Simulation summary

With r²SCAN, we obtain for NaNi$_{2}$MnO$_{6}$ in No. 5 an energy of formation of -1.49 eV/atom. Calculations on Zn in Al4Ga32N36 with VASP (HSE06 on PBE+U geometries) yield a barrier to hole capture of 0.129 eV and a log10 of the hole capture coefficient of -5.85 cm³/s. Calculations on RbScO$_{2}$ in No. 194 with r²SCAN yield a net moment of 0.00 μB/atom. With r2SCAN+rVV10, we obtain for cotunnite-type CaH$_{2}$ an energy of formation of -0.70 eV/atom. In experiments on it, the formation enthalpy is -186.2 kJ/mol (298 K). Calculations on the hydrogen interstitial (H$_\text{i}$) in MgPd$_{3}$ in No. 194 with r²SCAN yield a binding energy of one added H atom of 0.23 eV and a volume that one added H atom takes up of 3.0 Å³. With r²SCAN, we obtain for AcNiBC in No. 129 a volume of 15.1 Å³/atom. Calculations on CuGaO$_{2}$–CuAlO$_{2}$ alloy (5% CuAlO$_{2}$) doped with Mg to 10^20.7 cm⁻³, grown at 1050 °C, anion share 1, copper share 1 and a hydrogen partial pressure of 10^0 bar, with a post-growth anneal at 500 °C with our DFT code (r2SCAN) (remark: hydrogen from H2 or its compound with the anion, whichever gives it the lower chemical potential; in holes, at the solubility limit) yield a log10 of the doping limit per cm³ of 21.32. With our DFT code (r2SCAN), we obtain for Ga-doped Si with a doping level of 10^20.4 cm⁻³ and a growth temperature of 900 °C a log10 of the holes per cm³ of 20.40, an acceptor level of 0.0398 eV and a supersaturation of 0.158 eV. Calculations on Pb2IBr5 in Pc with r2SCAN+rVV10 yield an energy of formation of -0.76 eV/atom. With VASP (PBEsol with hybrid band edges), we obtain for SnSe, doped with 10^19.45 cm⁻³ Na, grown at 475 °C with anion share 1 (remark: in holes, at the solubility limit) a log10 of the doping limit per cm³ of 19.99. With r2SCAN+rVV10, we obtain for SmAgSe$_{2}$ in No. 113 a density of 6.82 g/cm³ and an energy above competing phases of 12 meV/atom. With r2SCAN+rVV10, we obtain for Zr$_{2}$Bi$_{2}$H in No. 115 a net moment of 0.00 μB/atom.